Simulation summary

r2SCAN meta-GGA predicts that BN₃₆Ti₉Zr₂₇ in Cm (non-spin-polarized) has a ρ_calc of 6.77 g/cm3, an energy of cohesion of 6.96 eV per atom and a DOS at the Fermi level of 0.324 per eV per atom.

r2SCAN meta-GGA gives chalcopyrite AgGaTe₂ a ρ_calc of 5.85 g/cm3, a formation energy with respect to competing phases of -42 meV per atom and an energy of cohesion of 2.90 eV per atom. Experimentally, it has a density of 6.08 g/cm³ (chalcopyrite, 298 K) and a cohesive energy of 2.81 eV per atom (heat of atomization).

r2SCAN meta-GGA predicts that H₂Ti₃ in Immm has a ρ_calc of 4.23 g/cm3, a formation energy with respect to competing phases of 56 meV per atom, an energy of cohesion of 4.02 eV per atom and a DOS at the Fermi level of 0.77 per eV per atom.

r2SCAN meta-GGA predicts that orthorhombic Mo₉Se₁₁ has a ρ_calc of 6.45 g/cm3, a formation energy with respect to competing phases of 60 meV per atom, an energy of cohesion of 4.48 eV per atom and a DOS at the Fermi level of 0.55 per eV per atom.

r2SCAN+rVV10 predicts that PSnSr in P4/nmm has a ρ_calc of 4.64 g/cm3, a formation energy with respect to competing phases of -23 meV per atom, an energy of cohesion of 3.87 eV per atom and a DOS at the Fermi level of 0.27 per eV per atom.

r2SCAN+rVV10 predicts that S₄Sc₈Se₃ in C2/m has a ρ_calc of 4.12 g/cm3, a formation energy with respect to competing phases of 74 meV per atom, an energy of cohesion of 5.47 eV per atom and a DOS at the Fermi level of 0.46 per eV per atom.

r2SCAN meta-GGA predicts that La₃Pd₄ in R-3 has a ρ_calc of 8.50 g/cm3, a formation energy with respect to competing phases of 8 meV per atom, an energy of cohesion of 4.88 eV per atom and a DOS at the Fermi level of 0.60 per eV per atom.

r2SCAN meta-GGA predicts that Ga₂La₄Sn₅ in P2/m has a ρ_calc of 6.81 g/cm3, a formation energy with respect to competing phases of 10 meV per atom, an energy of cohesion of 4.24 eV per atom and a DOS at the Fermi level of 0.30 per eV per atom.

r2SCAN+rVV10 gives ORbTl in C2/m a ρ_calc of 6.82 g/cm3, a formation energy with respect to competing phases of -104 meV per atom and an energy of cohesion of 3.12 eV per atom.

r2SCAN meta-GGA gives BaGa₂Mg₂N₄ in Cm a ρ_calc of 5.27 g/cm3, a formation energy with respect to competing phases of -21 meV per atom and an energy of cohesion of 4.16 eV per atom.

DFT-LDA predicts that AlCHfTa in P-6m2 has a ρ_calc of 11.24 g/cm3 and a DOS at the Fermi level of 0.32 per eV per atom.

r2SCAN meta-GGA predicts that CoLaY₂ in Pnma has a ρ_calc of 5.73 g/cm3 and an energy of cohesion of 4.27 eV per atom.

r2SCAN+rVV10 predicts that Ga₂MgN₄Sn in Pmn2₁ has a ρ_calc of 5.61 g/cm3 and an energy of cohesion of 4.41 eV per atom.

r2SCAN+rVV10 gives Cd₂SeTe in P-4m2 a ρ_calc of 5.71 g/cm3, a formation energy with respect to competing phases of 15 meV per atom and an energy of cohesion of 2.57 eV per atom.

DFT (PBEsol) predicts that CuPtZr₄ in I422 has a ρ_calc of 9.07 g/cm3, a formation energy with respect to competing phases of -8 meV per atom and a DOS at the Fermi level of 0.93 per eV per atom.

r2SCAN+rVV10 predicts that Sc2GeTe4 in Fd-3m has a ρ_calc of 5.00 g/cm3, a formation energy with respect to competing phases of 88 meV per atom and an energy of cohesion of 4.15 eV per atom.

rev-vdW-DF2 predicts that Nb₂S₄Se₂W in Cm has a ρ_calc of 6.16 g/cm3, a formation energy with respect to competing phases of 34 meV per atom and a DOS at the Fermi level of 0.64 per eV per atom.

r2SCAN meta-GGA gives Ca₂Cu₂Si in C2/c a ρ_calc of 4.02 g/cm3, a formation energy with respect to competing phases of 26 meV per atom, an energy of cohesion of 3.65 eV per atom and a DOS at the Fermi level of 0.24 per eV per atom.

r2SCAN+rVV10 gives ZnAlSbS in R3m a ρ_calc of 4.19 g/cm3, a formation energy with respect to competing phases of 80 meV per atom and an energy of cohesion of 3.35 eV per atom.

r2SCAN meta-GGA predicts that CaIr₂Ti₂ in I4/mmm has a ρ_calc of 8.92 g/cm3, a formation energy with respect to competing phases of -27 meV per atom, an energy of cohesion of 5.93 eV per atom and a DOS at the Fermi level of 0.80 per eV per atom.

r2SCAN+rVV10 predicts that Hf8ON2 in C2/m has a ρ_calc of 13.40 g/cm3, a formation energy with respect to competing phases of 26 meV per atom, an energy of cohesion of 7.30 eV per atom and a DOS at the Fermi level of 0.42 per eV per atom.

vdW-DF-cx gives BiGeTe₃ in P-31m a ρ_calc of 6.72 g/cm3 and a formation energy with respect to competing phases of 19 meV per atom.

r2SCAN+rVV10 predicts that AlAsCdSe in R3m has a ρ_calc of 4.66 g/cm3, a formation energy with respect to competing phases of 241 meV per atom, an energy of cohesion of 3.14 eV per atom and a DOS at the Fermi level of 0.14 per eV per atom.

r2SCAN meta-GGA gives HfMo₅Ta₄ in P4/mmm a ρ_calc of 13.56 g/cm3, a formation energy with respect to competing phases of 41 meV per atom, an energy of cohesion of 6.78 eV per atom and a DOS at the Fermi level of 0.88 per eV per atom.

r2SCAN meta-GGA predicts that BaPd3Cu2 in P6/mmm has a ρ_calc of 8.90 g/cm3, a formation energy with respect to competing phases of -2 meV per atom, an energy of cohesion of 4.07 eV per atom and a DOS at the Fermi level of 0.31 per eV per atom.

r2SCAN meta-GGA predicts that Hf₃NPt in Cmcm has a ρ_calc of 15.06 g/cm3, a formation energy with respect to competing phases of -14 meV per atom, an energy of cohesion of 7.34 eV per atom and a DOS at the Fermi level of 0.43 per eV per atom.

r2SCAN meta-GGA predicts that F₅KPb in C2/c has a ρ_calc of 3.94 g/cm3, a formation energy with respect to competing phases of 29 meV per atom and an energy of cohesion of 3.54 eV per atom.

r2SCAN meta-GGA predicts that Cu₂Lu₂Sn in P4/mbm has a ρ_calc of 10.10 g/cm3, a formation energy with respect to competing phases of 18 meV per atom, an energy of cohesion of 4.42 eV per atom and a DOS at the Fermi level of 0.48 per eV per atom.

r2SCAN meta-GGA predicts that La₃₆Mo₅O₇₂Te in P-1 has a ρ_calc of 6.14 g/cm3, a formation energy with respect to competing phases of 7 meV per atom and an energy of cohesion of 6.71 eV per atom.

r2SCAN+U+rVV10 gives WO3 in P4/nmm a ρ_calc of 6.96 g/cm3 and a formation energy with respect to competing phases of 18 meV per atom. Experiment gives WO3 (P21/c) a density of 7.16 g/cm³.

r2SCAN meta-GGA predicts that C₃La₂Th₂ in R-3m has a ρ_calc of 7.85 g/cm3, a formation energy with respect to competing phases of -4 meV per atom, an energy of cohesion of 6.44 eV per atom and a DOS at the Fermi level of 0.43 per eV per atom.

r2SCAN meta-GGA gives Ba₃MgO₉Ru₂ in P6₃/mmc a ρ_calc of 6.35 g/cm3, a formation energy with respect to competing phases of -78 meV per atom and an energy of cohesion of 5.40 eV per atom.